Relaxed structures from a DFT study of SiH3N(CH3)2 adsorbed on Si-terminated TaSi2(10-12) precovered with 3.9 N(CH3)2 per nm²

They can include metastable forms and reference structures, such as a clean host or a free molecule. Learned potentials proposed many of the starting structures, and made any amorphous part.

A slab (C14H45N7Si61Ta27), relaxed in rev-vdW-DF2 with the first 45 atoms held:
154
Lattice="14.3049 0 0 -4.6427 10.6756 0 0 0 27.5" pbc="T T F"
Si 10.787 1.638 6
Si 6.519 2.264 6.038
Si -0.298 5.197 6
Si 9.74 5.822 6.038
Si 2.923 8.755 6
Si -1.344 9.381 6.038
Si 13.721 0.529 6.488
Si 2.636 4.087 6.488
Si 5.857 7.646 6.488
Ta 8.317 0.564 6.88
Si 4.068 1.101 6.86
Ta 11.538 4.123 6.88
Si 7.289 4.66 6.86
Ta 0.454 7.681 6.88
Si 10.509 8.218 6.86
Ta 0.257 3.004 7.31
Ta 3.478 6.563 7.31
Ta 6.698 10.121 7.31
Ta 1.67 0.107 7.74
Ta 4.891 3.665 7.74
Ta 8.112 7.224 7.74
Si 9.069 3.049 7.759
Si -2.015 6.607 7.759
Si 1.205 10.166 7.759
Si 12.182 1.921 8.132
Si 1.098 5.48 8.132
Si 4.319 9.038 8.132
Si 6.761 2.045 8.581
Si 2.493 2.671 8.62
Si 9.981 5.604 8.581
Si 5.714 6.229 8.62
Si -1.103 9.162 8.581
Si 8.935 9.788 8.62
Si 9.695 0.936 9.069
Si -1.389 4.494 9.069
Si 1.831 8.053 9.069
Si 0.042 1.508 9.442
Si 3.263 5.067 9.442
Si 6.483 8.625 9.442
Ta 4.291 0.971 9.461
Ta 7.512 4.53 9.461
Ta 10.733 8.088 9.461
Ta 10.536 3.411 9.891
Ta -0.548 6.97 9.891
Ta 2.672 10.528 9.891
Ta 11.947 0.528 10.301
Si 5.019 3.44 10.287
Ta 0.862 4.084 10.293
Si 8.26 7.019 10.3
Ta 4.091 7.645 10.298
Si -2.798 10.555 10.328
Si 8.181 2.315 10.69
Si 11.396 5.882 10.728
Si 0.312 9.427 10.702
Si 2.68 2.43 11.216
Si 12.763 3.08 11.175
Si 1.721 6.638 11.192
Si 9.121 9.57 11.167
Si 4.916 10.198 11.17
Si 5.882 6.052 11.303
Si 5.655 1.366 11.705
Si 8.926 4.897 11.727
Si -2.219 8.468 11.728
Ta 0.255 1.39 12.006
Ta 3.504 4.953 12.016
Ta 6.737 8.537 11.974
Si 10.341 1.919 12.17
Si -0.708 5.452 12.224
Si 2.548 9.012 12.179
Ta 6.5 3.79 12.319
Ta 9.749 7.363 12.346
Ta 3.258 0.214 12.52
Ta 7.936 0.856 12.819
Ta 0.074 7.982 12.842
Si 12.137 0.386 12.919
Si 1.048 3.811 12.861
Ta 11.169 4.395 12.907
Si 4.373 7.506 12.932
Si 4.09 2.706 13.161
Si 7.388 6.278 13.246
Si -3.905 9.784 13.156
Si 8.727 3.235 13.549
Si 0.986 10.372 13.472
Si -2.334 6.861 13.695
Si 13.012 2.733 13.802
Si 1.706 5.976 13.778
Si 5.271 9.923 13.828
H 1.046 7.45 14.337
H -1.866 10.423 14.447
N 6.628 0.448 14.806
N 9.922 3.794 14.847
Si -0.991 9.116 14.81
H 10.349 1.728 15.01
H 5.699 2.353 14.96
N 7.208 6.271 14.98
H 2.416 3.573 15.197
H 6.158 4.471 15.152
H 8.806 7.602 15.23
H 2.825 9.234 15.217
H -0.038 0.565 15.331
H 9.607 5.836 15.254
N -0.85 2.491 15.492
N 1.981 5.625 15.49
N 5.654 9.539 15.55
C 6.136 1.582 15.604
N -2.211 7.948 15.622
C 10.206 2.595 15.661
C 6.302 5.412 15.709
C 7.869 7.326 15.735
H 4.454 7.819 15.671
H 10.327 9.105 15.692
H 11.756 0.372 15.797
C 9.726 4.899 15.792
H 7.276 8.243 15.782
C 2.538 10.148 15.75
H -1.601 4.385 15.942
C 2.566 4.371 15.938
H 5.299 5.853 15.85
C -0.008 1.431 16.007
H -0.645 6.561 15.983
H 1.053 1.74 16.103
H 3.654 4.462 16.124
H -0.393 9.707 16.069
H 6.984 2.03 16.153
H 1.564 7.557 16.238
H 3.429 10.583 16.225
H 5.371 1.246 16.329
H 9.351 2.39 16.335
H 11.106 2.744 16.266
C 4.984 8.521 16.331
C -0.961 3.617 16.399
H 8.854 4.716 16.446
H 10.623 4.967 16.431
C -3.308 8.57 16.38
C 6.462 10.398 16.397
C -1.433 7.087 16.539
H 1.796 9.896 16.53
H 0.019 4.083 16.608
C 1.957 6.59 16.574
H 6.708 5.165 16.71
H 8.111 6.973 16.754
H 2.093 4.049 16.884
H 10.423 7.806 16.926
H 5.712 7.945 16.932
H -0.36 1.108 17.007
H -2.102 6.345 16.999
H 2.969 6.754 16.992
H 10.49 0.361 17.067
H 4.255 8.94 17.053
H -2.896 9.291 17.113
H 7.111 9.786 17.056
H -0.97 7.687 17.344
H -1.402 3.311 17.371
H 1.322 6.227 17.406

A slab (C14H45N7Si61Ta27), relaxed in rev-vdW-DF2 with the first 45 atoms held:
154
Lattice="14.3049 0 0 -4.6427 10.6756 0 0 0 27.5" pbc="T T F"
Si 10.787 1.638 6
Si 6.519 2.264 6.038
Si -0.298 5.197 6
Si 9.74 5.822 6.038
Si 2.923 8.755 6
Si -1.344 9.381 6.038
Si 13.721 0.529 6.488
Si 2.636 4.087 6.488
Si 5.857 7.646 6.488
Ta 8.317 0.564 6.88
Si 4.068 1.101 6.86
Ta 11.538 4.123 6.88
Si 7.289 4.66 6.86
Ta 0.454 7.681 6.88
Si 10.509 8.218 6.86
Ta 0.257 3.004 7.31
Ta 3.478 6.563 7.31
Ta 6.698 10.121 7.31
Ta 1.67 0.107 7.74
Ta 4.891 3.665 7.74
Ta 8.112 7.224 7.74
Si 9.069 3.049 7.759
Si -2.015 6.607 7.759
Si 1.205 10.166 7.759
Si 12.182 1.921 8.132
Si 1.098 5.48 8.132
Si 4.319 9.038 8.132
Si 6.761 2.045 8.581
Si 2.493 2.671 8.62
Si 9.981 5.604 8.581
Si 5.714 6.229 8.62
Si -1.103 9.162 8.581
Si 8.935 9.788 8.62
Si 9.695 0.936 9.069
Si -1.389 4.494 9.069
Si 1.831 8.053 9.069
Si 0.042 1.508 9.442
Si 3.263 5.067 9.442
Si 6.483 8.625 9.442
Ta 4.291 0.971 9.461
Ta 7.512 4.53 9.461
Ta 10.733 8.088 9.461
Ta 10.536 3.411 9.891
Ta -0.548 6.97 9.891
Ta 2.672 10.528 9.891
Ta 11.948 0.527 10.296
Si 5.035 3.44 10.286
Ta 0.861 4.085 10.294
Si 8.273 7.019 10.298
Ta 4.081 7.636 10.288
Si -2.815 10.554 10.297
Si 8.187 2.309 10.701
Si 11.402 5.865 10.718
Si 0.31 9.425 10.721
Si 4.901 10.181 11.132
Si 2.68 2.473 11.23
Si 12.768 3.077 11.188
Si 1.694 6.633 11.189
Si 9.14 9.597 11.209
Si 5.89 6.066 11.297
Si 5.656 1.356 11.719
Si 8.928 4.907 11.729
Si -2.174 8.476 11.733
Ta 0.292 1.409 12.001
Ta 3.518 4.964 11.996
Ta 6.75 8.556 11.967
Si 10.357 1.906 12.193
Si -0.738 5.467 12.204
Si 2.493 9.03 12.198
Ta 6.511 3.806 12.322
Ta 3.291 0.26 12.368
Ta 9.752 7.38 12.351
Si 12.197 0.373 12.91
Ta 7.899 0.866 12.861
Si 1.078 3.897 12.894
Ta 11.167 4.371 12.894
Si 4.304 7.436 12.927
Ta 0.083 7.942 12.883
Si 4.116 2.7 13.167
Si -3.769 9.793 13.161
Si 7.361 6.332 13.267
Si 5.097 9.867 13.518
Si 8.724 3.251 13.56
Si -2.334 6.795 13.576
Si 0.889 10.321 13.591
Si 13.033 2.69 13.839
Si 1.847 6.126 13.832
N 6.669 0.436 14.832
N -1.249 7.578 14.848
N 9.888 3.835 14.867
N 6.983 6.428 14.973
H -2.02 9.565 14.973
H 10.456 1.786 15.116
H 5.709 2.319 15.055
H 6.11 4.525 15.123
H 2.33 3.571 15.249
H 9.368 5.869 15.211
H 7.864 8.326 15.192
H 2.909 9.212 15.186
H 14.111 0.309 15.284
H -0.477 5.659 15.31
N -0.857 2.299 15.513
N 2.273 5.668 15.489
C -1.695 8.747 15.628
C 6.183 1.546 15.671
C 10.187 2.66 15.723
C 6.145 5.48 15.671
C 7.188 7.645 15.731
C 2.614 10.108 15.744
C 9.619 4.968 15.774
H 5.107 5.853 15.756
C -0.823 6.56 15.825
C -0.022 1.185 15.926
H 1.062 1.423 15.88
H 6.229 8.18 15.908
C 2.638 4.348 15.964
H 3.728 4.237 16.132
H 7.034 2 16.207
H -1.627 4.112 16.231
H 2.02 7.632 16.167
H -0.848 9.114 16.235
H 3.509 10.533 16.229
H 9.299 2.409 16.335
H -2.53 8.475 16.303
H 5.445 1.182 16.41
H 11.013 2.894 16.401
H 10.527 5.163 16.37
H -0.006 6.957 16.442
C -0.94 3.317 16.544
H 8.793 4.727 16.47
H -1.666 6.3 16.494
C 2.473 6.691 16.496
H 1.883 9.83 16.528
H 7.001 10.404 16.641
H 6.524 5.291 16.696
H 3.546 6.882 16.703
H 7.624 7.411 16.722
H 0.042 3.781 16.758
H 2.136 4.141 16.929
H -0.265 0.902 16.967
H 10.074 0.138 17.383
H 12.994 2.883 17.494
H 2.006 6.395 17.457
C 6.5 10.671 17.593
H 11.557 0.969 17.92
H 8.681 9.086 18.16
H 5.462 7.234 18.448
N 6.683 9.672 18.63
H 4.135 9.224 18.813
C 8.069 9.464 19.005
Si 5.446 8.578 19.121
H 8.527 10.412 19.346
H 8.144 8.74 19.829
H 5.589 8.315 20.585

A slab (C14H45N7Si61Ta27), relaxed in rev-vdW-DF2 with the first 45 atoms held:
154
Lattice="14.3049 0 0 -4.6427 10.6756 0 0 0 27.5" pbc="T T F"
Si 10.787 1.638 6
Si 6.519 2.264 6.038
Si -0.298 5.197 6
Si 9.74 5.822 6.038
Si 2.923 8.755 6
Si -1.344 9.381 6.038
Si 13.721 0.529 6.488
Si 2.636 4.087 6.488
Si 5.857 7.646 6.488
Ta 8.317 0.564 6.88
Si 4.068 1.101 6.86
Ta 11.538 4.123 6.88
Si 7.289 4.66 6.86
Ta 0.454 7.681 6.88
Si 10.509 8.218 6.86
Ta 0.257 3.004 7.31
Ta 3.478 6.563 7.31
Ta 6.698 10.121 7.31
Ta 1.67 0.107 7.74
Ta 4.891 3.665 7.74
Ta 8.112 7.224 7.74
Si 9.069 3.049 7.759
Si -2.015 6.607 7.759
Si 1.205 10.166 7.759
Si 12.182 1.921 8.132
Si 1.098 5.48 8.132
Si 4.319 9.038 8.132
Si 6.761 2.045 8.581
Si 2.493 2.671 8.62
Si 9.981 5.604 8.581
Si 5.714 6.229 8.62
Si -1.103 9.162 8.581
Si 8.935 9.788 8.62
Si 9.695 0.936 9.069
Si -1.389 4.494 9.069
Si 1.831 8.053 9.069
Si 0.042 1.508 9.442
Si 3.263 5.067 9.442
Si 6.483 8.625 9.442
Ta 4.291 0.971 9.461
Ta 7.512 4.53 9.461
Ta 10.733 8.088 9.461
Ta 10.536 3.411 9.891
Ta -0.548 6.97 9.891
Ta 2.672 10.528 9.891
Ta 11.945 0.518 10.308
Si 5.039 3.455 10.281
Ta 0.861 4.088 10.294
Si 8.257 7.027 10.309
Ta 4.082 7.644 10.29
Si -2.829 10.564 10.291
Si 8.184 2.314 10.699
Si 11.387 5.885 10.693
Si 0.321 9.421 10.686
Si 2.684 2.476 11.191
Si 12.782 3.053 11.159
Si 1.703 6.651 11.201
Si 4.913 10.198 11.176
Si 5.893 6.063 11.299
Si 9.127 9.612 11.275
Si 5.704 1.379 11.675
Si 8.904 4.919 11.749
Si -2.215 8.506 11.68
Ta 0.312 1.381 12.026
Ta 3.499 4.979 12.017
Ta 6.738 8.546 11.989
Si 10.346 1.887 12.164
Si -0.66 5.402 12.192
Si 2.508 9.032 12.166
Ta 3.319 0.268 12.311
Ta 6.507 3.808 12.322
Ta 9.752 7.381 12.355
Ta 7.928 0.839 12.836
Ta 11.17 4.36 12.844
Si 1.109 3.786 12.887
Si 4.333 7.45 12.895
Ta 0.026 8.003 12.874
Si 12.152 0.353 12.956
Si 4.129 2.7 13.11
Si 7.36 6.32 13.307
Si -3.623 9.771 13.304
Si -2.29 6.74 13.421
Si 8.732 3.217 13.542
Si 0.899 10.395 13.485
Si 12.997 2.709 13.778
Si 1.686 6.024 13.774
Si 5.018 9.667 13.832
H 1.124 7.579 14.304
N 6.557 0.456 14.813
N 9.968 3.79 14.795
H 5.756 2.419 14.965
N 7.086 6.284 15.045
H 3.16 0.626 15.134
H 10.439 1.745 15.057
H 3.071 3.967 15.149
H 5.731 4.681 15.062
H 9.509 5.822 15.067
Si -1.201 8.499 15.186
H 2.607 9.185 15.234
N -2.753 9.595 15.225
H 8.023 8.135 15.317
H 1.464 1.001 15.438
N -0.961 2.699 15.512
N 1.973 5.741 15.493
H 4.201 7.408 15.544
N 5.323 9.198 15.536
C 6.123 1.614 15.61
H -0.989 4.807 15.556
C 2.263 0.287 15.677
C 10.25 2.634 15.668
C 9.825 4.965 15.663
C 6.424 5.199 15.744
H 13.443 0.634 15.788
H 10.332 7.99 15.841
C 2.384 10.117 15.764
H 11.279 0.112 15.883
C 7.702 7.27 15.914
C 2.703 4.584 15.981
H 10.799 5.199 16.122
H -1.638 7.388 16.126
H 6.987 1.996 16.182
C -0.896 3.95 16.24
H 7.127 4.446 16.151
H 1.093 7.513 16.245
C 4.618 8.149 16.243
C -3.739 9.009 16.165
H -0.388 9.31 16.171
H 9.639 9.598 16.171
H 5.326 1.324 16.321
H 9.379 2.436 16.32
H 11.122 2.841 16.297
H 3.294 10.483 16.259
C 13.457 1.558 16.382
C 5.963 10.127 16.442
H 9.097 4.768 16.47
H 8.575 6.873 16.461
H 1.611 9.916 16.528
H 2.068 3.945 16.626
H 3.574 4.899 16.587
H 5.834 5.589 16.591
C 1.517 6.565 16.598
H 6.999 7.615 16.681
H 2.473 0.288 16.76
H 0.064 4.033 16.779
H 5.285 7.623 16.947
H 3.79 8.539 16.866
H 9.89 0.083 17.013
H 0.086 1.586 16.978
H -1.697 4.029 17.006
H 12.62 1.512 17.112
H 0.744 6.049 17.199
H -3.322 8.98 17.186
H 6.573 9.585 17.19
H 2.357 6.802 17.277

A slab (C14H45N7Si61Ta27), relaxed in rev-vdW-DF2 with the first 45 atoms held:
154
Lattice="14.3049 0 0 -4.6427 10.6756 0 0 0 27.5" pbc="T T F"
Si 10.787 1.638 6
Si 6.519 2.264 6.038
Si -0.298 5.197 6
Si 9.74 5.822 6.038
Si 2.923 8.755 6
Si -1.344 9.381 6.038
Si 13.721 0.529 6.488
Si 2.636 4.087 6.488
Si 5.857 7.646 6.488
Ta 8.317 0.564 6.88
Si 4.068 1.101 6.86
Ta 11.538 4.123 6.88
Si 7.289 4.66 6.86
Ta 0.454 7.681 6.88
Si 10.509 8.218 6.86
Ta 0.257 3.004 7.31
Ta 3.478 6.563 7.31
Ta 6.698 10.121 7.31
Ta 1.67 0.107 7.74
Ta 4.891 3.665 7.74
Ta 8.112 7.224 7.74
Si 9.069 3.049 7.759
Si -2.015 6.607 7.759
Si 1.205 10.166 7.759
Si 12.182 1.921 8.132
Si 1.098 5.48 8.132
Si 4.319 9.038 8.132
Si 6.761 2.045 8.581
Si 2.493 2.671 8.62
Si 9.981 5.604 8.581
Si 5.714 6.229 8.62
Si -1.103 9.162 8.581
Si 8.935 9.788 8.62
Si 9.695 0.936 9.069
Si -1.389 4.494 9.069
Si 1.831 8.053 9.069
Si 0.042 1.508 9.442
Si 3.263 5.067 9.442
Si 6.483 8.625 9.442
Ta 4.291 0.971 9.461
Ta 7.512 4.53 9.461
Ta 10.733 8.088 9.461
Ta 10.536 3.411 9.891
Ta -0.548 6.97 9.891
Ta 2.672 10.528 9.891
Ta 11.948 0.526 10.293
Si 5.036 3.441 10.287
Ta 0.861 4.085 10.296
Si 8.274 7.018 10.3
Ta 4.081 7.635 10.287
Si -2.815 10.554 10.297
Si 8.186 2.31 10.701
Si 11.401 5.865 10.718
Si 0.31 9.425 10.72
Si 4.901 10.179 11.13
Si 2.681 2.474 11.23
Si 12.769 3.076 11.188
Si 1.694 6.631 11.188
Si 9.141 9.598 11.21
Si 5.893 6.068 11.301
Si 5.655 1.357 11.719
Si 8.926 4.909 11.733
Si -2.175 8.476 11.735
Ta 0.293 1.409 12.001
Ta 3.519 4.964 11.997
Ta 6.751 8.556 11.967
Si 10.355 1.906 12.19
Si -0.738 5.465 12.202
Si 2.492 9.029 12.195
Ta 6.51 3.808 12.326
Ta 3.292 0.26 12.37
Ta 9.752 7.381 12.353
Si 12.191 0.365 12.899
Ta 7.9 0.864 12.858
Si 1.077 3.893 12.899
Ta 11.166 4.367 12.893
Si 4.301 7.435 12.926
Ta 0.084 7.94 12.882
Si 4.112 2.7 13.169
Si -3.767 9.796 13.164
Si 7.358 6.339 13.283
Si 5.089 9.858 13.515
Si 8.724 3.248 13.561
Si -2.334 6.789 13.574
Si 0.89 10.321 13.591
Si 13.003 2.656 13.833
Si 1.848 6.125 13.829
N 6.677 0.44 14.823
N -1.243 7.565 14.843
N 9.887 3.821 14.873
H 5.729 2.332 15.032
N 6.982 6.457 14.992
H -2.029 9.546 14.972
H 10.453 1.769 15.124
H 13.904 0.215 15.245
H 6.088 4.564 15.151
H 9.363 5.853 15.214
H 7.886 8.348 15.199
H 2.908 9.216 15.191
H 2.332 3.577 15.264
H -0.469 5.645 15.307
N -0.923 2.242 15.506
N 2.275 5.677 15.491
C -1.678 8.736 15.624
C 6.184 1.554 15.656
C 10.179 2.642 15.73
C 6.143 5.518 15.699
C 7.213 7.673 15.748
C 2.611 10.114 15.746
C 9.617 4.954 15.778
H 5.11 5.901 15.799
C -0.82 6.546 15.82
H 6.265 8.22 15.944
C -0.249 1.039 15.955
C 2.634 4.359 15.976
H 0.846 1.186 16.068
H 7.032 2.001 16.205
H -1.567 4.103 16.22
H 3.721 4.247 16.158
H 2.004 7.641 16.161
H -0.821 9.117 16.206
H 3.504 10.536 16.237
H 9.286 2.39 16.334
H -2.495 8.461 16.319
H 5.434 1.189 16.38
H 11.001 2.876 16.415
H 10.525 5.152 16.373
H -0.007 6.944 16.442
C -0.948 3.257 16.54
H 8.791 4.713 16.475
H -1.667 6.285 16.484
C 2.454 6.701 16.499
H 1.865 9.842 16.517
H 6.535 5.32 16.718
H 3.524 6.897 16.725
H 7.672 7.434 16.729
H 0.063 3.642 16.777
H 13.651 0.725 16.937
H 2.121 4.159 16.938
H 12.935 2.848 17.479
H 1.971 6.404 17.452
H 3.396 1.95 17.755
H -2.471 10.489 17.93
Si 3.139 0.737 18.585
H -0.877 8.642 18.753
H 0.905 8.656 18.77
N -0.002 10.561 18.756
H 6.733 0.142 18.866
H 5.789 1.651 18.873
C 5.806 0.613 19.238
C 0.002 9.162 19.159
H 2.536 1.197 19.885
H 5.864 0.639 20.346
H 0.001 9.034 20.261

A slab (C14H45N7Si61Ta27), relaxed in rev-vdW-DF2 with the first 45 atoms held:
154
Lattice="14.3049 0 0 -4.6427 10.6756 0 0 0 27.5" pbc="T T F"
Si 10.787 1.638 6
Si 6.519 2.264 6.038
Si -0.298 5.197 6
Si 9.74 5.822 6.038
Si 2.923 8.755 6
Si -1.344 9.381 6.038
Si 13.721 0.529 6.488
Si 2.636 4.087 6.488
Si 5.857 7.646 6.488
Ta 8.317 0.564 6.88
Si 4.068 1.101 6.86
Ta 11.538 4.123 6.88
Si 7.289 4.66 6.86
Ta 0.454 7.681 6.88
Si 10.509 8.218 6.86
Ta 0.257 3.004 7.31
Ta 3.478 6.563 7.31
Ta 6.698 10.121 7.31
Ta 1.67 0.107 7.74
Ta 4.891 3.665 7.74
Ta 8.112 7.224 7.74
Si 9.069 3.049 7.759
Si -2.015 6.607 7.759
Si 1.205 10.166 7.759
Si 12.182 1.921 8.132
Si 1.098 5.48 8.132
Si 4.319 9.038 8.132
Si 6.761 2.045 8.581
Si 2.493 2.671 8.62
Si 9.981 5.604 8.581
Si 5.714 6.229 8.62
Si -1.103 9.162 8.581
Si 8.935 9.788 8.62
Si 9.695 0.936 9.069
Si -1.389 4.494 9.069
Si 1.831 8.053 9.069
Si 0.042 1.508 9.442
Si 3.263 5.067 9.442
Si 6.483 8.625 9.442
Ta 4.291 0.971 9.461
Ta 7.512 4.53 9.461
Ta 10.733 8.088 9.461
Ta 10.536 3.411 9.891
Ta -0.548 6.97 9.891
Ta 2.672 10.528 9.891
Ta 11.939 0.507 10.275
Si 5.07 3.433 10.331
Ta 0.871 4.083 10.28
Si 8.268 7.011 10.334
Ta 4.077 7.653 10.289
Si -2.825 10.548 10.307
Si 8.169 2.33 10.716
Si 11.392 5.884 10.678
Si 0.315 9.433 10.744
Si 12.802 3.056 11.13
Si 2.668 2.444 11.209
Si 5.859 6.002 11.211
Si 1.688 6.641 11.171
Si 4.899 10.203 11.156
Si 9.116 9.565 11.261
Si 5.652 1.335 11.743
Si 8.873 4.928 11.75
Si -2.187 8.444 11.727
Ta 0.285 1.397 12.005
Ta 3.479 4.961 12.021
Ta 6.685 8.518 11.984
Si 10.403 1.83 12.131
Si -0.687 5.431 12.175
Si 2.452 9.054 12.314
Ta 3.31 0.228 12.384
Ta 6.566 3.807 12.458
Ta 9.74 7.344 12.474
Ta 11.191 4.378 12.727
Si 12.232 0.304 12.893
Ta 7.91 0.94 12.901
Si 1.115 3.922 12.894
Si 4.287 7.46 12.885
Ta 0.067 7.921 12.882
Si 4.054 2.672 13.172
Si -3.687 9.834 13.178
Si 7.411 6.347 13.256
Si -2.297 6.706 13.495
Si 9.099 3.22 13.564
Si 4.93 9.738 13.744
Si -1.228 2.865 13.778
Si 2.005 6.393 13.827
Si 0.812 10.302 13.862
H 6.343 4.094 14.294
N 8.636 6.894 14.573
H 7.714 8.816 14.688
H 7.755 1.042 14.764
Si 6.826 2.503 14.79
N -1.28 7.256 14.885
H 1.097 1.827 15.133
H 4.063 4.772 15.054
H 9.516 5.035 15.138
H 5.413 2.168 15.178
H -0.396 5.327 15.203
H -2.075 9.198 15.196
C 8.316 8.138 15.304
N 5.309 9.467 15.439
N -0.846 2.57 15.463
N 2.467 6.079 15.493
H 10.767 0.719 15.586
C 9.203 5.985 15.584
H 4.517 7.526 15.579
H 9.255 8.652 15.573
N 0.766 10.355 15.642
H 3.463 0.497 15.736
C -1.012 6.065 15.731
C -1.806 8.304 15.772
C 0.354 1.909 15.938
C 3.42 5.064 15.898
H 2.734 9.653 15.909
H -1.964 5.587 16.021
H 11.613 3.334 16.109
H 10.086 6.456 16.051
H 9.411 2.285 16.169
H 7.769 7.897 16.231
C 5.027 8.275 16.202
C 5.954 10.506 16.211
H 0.14 0.884 16.308
N 7.453 3.001 16.348
H 2.92 4.148 16.277
H 1.214 7.558 16.292
H -2.699 7.95 16.322
C 4.338 0.326 16.381
H 8.455 5.791 16.374
C 12.519 2.869 16.527
H -1.031 8.567 16.503
C 1.943 10.168 16.47
H -0.504 6.378 16.649
C 1.907 6.777 16.631
H 5.94 7.813 16.625
H 6.94 10.17 16.593
H 4.065 5.457 16.707
H 6.994 0.457 16.835
H 4.655 1.312 16.775
H 0.804 2.481 16.775
C 8.758 2.756 16.912
H 5.535 3.698 16.86
H 9.985 0.127 17.086
H 12.221 1.952 17.073
H 4.367 8.512 17.06
H 9.245 3.695 17.244
H 2.707 7.255 17.224
H -1.341 3.56 17.27
C 6.551 3.657 17.273
H 1.376 6.084 17.313
H -0.61 10.39 17.25
H 1.689 9.563 17.361
H 6.868 4.697 17.498
H 8.692 2.091 17.8
H 6.506 3.11 18.237

A slab (C14H45N7Si61Ta27), relaxed in rev-vdW-DF2 with the first 45 atoms held:
154
Lattice="14.3049 0 0 -4.6427 10.6756 0 0 0 30" pbc="T T F"
Si 10.787 1.638 6
Si 6.519 2.264 6.038
Si -0.298 5.197 6
Si 9.74 5.822 6.038
Si 2.923 8.755 6
Si -1.344 9.381 6.038
Si 13.721 0.529 6.488
Si 2.636 4.087 6.488
Si 5.857 7.646 6.488
Ta 8.317 0.564 6.88
Si 4.068 1.101 6.86
Ta 11.538 4.123 6.88
Si 7.289 4.66 6.86
Ta 0.454 7.681 6.88
Si 10.509 8.218 6.86
Ta 0.257 3.004 7.31
Ta 3.478 6.563 7.31
Ta 6.698 10.121 7.31
Ta 1.67 0.107 7.74
Ta 4.891 3.665 7.74
Ta 8.112 7.224 7.74
Si 9.069 3.049 7.759
Si -2.015 6.607 7.759
Si 1.205 10.166 7.759
Si 12.182 1.921 8.132
Si 1.098 5.48 8.132
Si 4.319 9.038 8.132
Si 6.761 2.045 8.581
Si 2.493 2.671 8.62
Si 9.981 5.604 8.581
Si 5.714 6.229 8.62
Si -1.103 9.162 8.581
Si 8.935 9.788 8.62
Si 9.695 0.936 9.069
Si -1.389 4.494 9.069
Si 1.831 8.053 9.069
Si 0.042 1.508 9.442
Si 3.263 5.067 9.442
Si 6.483 8.625 9.442
Ta 4.291 0.971 9.461
Ta 7.512 4.53 9.461
Ta 10.733 8.088 9.461
Ta 10.536 3.411 9.891
Ta -0.548 6.97 9.891
Ta 2.672 10.528 9.891
Ta 11.947 0.527 10.294
Si 5.035 3.44 10.286
Ta 0.861 4.087 10.295
Si 8.273 7.018 10.299
Ta 4.081 7.638 10.289
Si -2.815 10.552 10.296
Si 8.186 2.31 10.701
Si 11.401 5.864 10.719
Si 0.311 9.425 10.721
Si 4.901 10.184 11.129
Si 2.681 2.476 11.231
Si 12.768 3.077 11.188
Si 1.695 6.632 11.19
Si 9.143 9.599 11.206
Si 5.893 6.07 11.297
Si 5.655 1.357 11.721
Si 8.928 4.913 11.738
Si -2.172 8.475 11.735
Ta 0.293 1.409 12.001
Ta 3.521 4.964 11.996
Ta 6.754 8.562 11.97
Si 10.352 1.902 12.186
Si -0.736 5.46 12.21
Si 2.493 9.026 12.196
Ta 6.508 3.808 12.325
Ta 3.29 0.262 12.371
Ta 9.752 7.386 12.355
Si 12.19 0.355 12.901
Ta 7.9 0.863 12.857
Si 1.069 3.881 12.896
Ta 11.17 4.365 12.895
Si 4.301 7.423 12.929
Ta 0.083 7.938 12.884
Si 4.111 2.699 13.169
Si -3.768 9.797 13.16
Si 7.348 6.347 13.284
Si 5.064 9.836 13.509
Si 8.726 3.247 13.559
Si -2.336 6.794 13.576
Si 0.892 10.319 13.59
Si 12.986 2.629 13.833
Si 1.826 6.104 13.824
N 6.672 0.435 14.832
N 9.887 3.821 14.873
N -1.25 7.573 14.852
H 5.727 2.329 15.04
N 6.973 6.456 14.993
H -2.017 9.563 14.969
H 10.464 1.773 15.141
H 6.073 4.563 15.14
H 9.363 5.855 15.199
H 7.872 8.347 15.206
H 2.906 9.211 15.196
H 13.913 0.203 15.256
H 2.283 3.555 15.265
H -0.486 5.651 15.325
N -0.931 2.229 15.51
N 2.249 5.655 15.483
C -1.694 8.747 15.626
C 6.183 1.552 15.662
C 10.172 2.646 15.738
C 6.124 5.517 15.689
C 2.614 10.11 15.75
C 9.61 4.958 15.771
H 5.09 5.901 15.777
C -0.837 6.554 15.834
C 7.204 7.668 15.756
C -0.274 1.024 15.977
C 2.619 4.338 15.961
H 6.256 8.21 15.961
H 0.816 1.175 16.138
H 3.713 4.219 16.096
H 2.003 7.624 16.143
H 7.03 1.996 16.212
H -1.566 4.104 16.2
H -0.847 9.113 16.233
H 3.51 10.534 16.235
H 9.27 2.39 16.326
H -2.53 8.478 16.301
H 5.43 1.195 16.391
H 10.978 2.89 16.438
H 10.513 5.16 16.373
C -0.955 3.256 16.533
H 8.778 4.723 16.461
H -1.688 6.298 16.494
C 2.445 6.681 16.488
H -0.026 6.949 16.461
H 1.878 9.836 16.53
H 6.504 5.319 16.712
H 3.518 6.868 16.702
H 7.669 7.424 16.732
H 0.059 3.635 16.775
H 13.586 0.703 16.94
H 2.142 4.145 16.942
H 1.963 6.398 17.444
H 12.918 2.858 17.475
H 0.672 4.666 19.408
H 1.182 2.348 19.857
Si 1.229 3.72 20.44
H 2.624 4.154 20.735
H 13.356 2.151 21.332
H 12.534 3.679 21.76
N 0.363 3.686 21.935
C -0.923 3.011 22.015
H -0.265 5.589 22.691
H 1.486 5.243 22.804
C 0.486 4.792 22.872
H -1.091 2.636 23.039
H 0.346 4.431 23.906
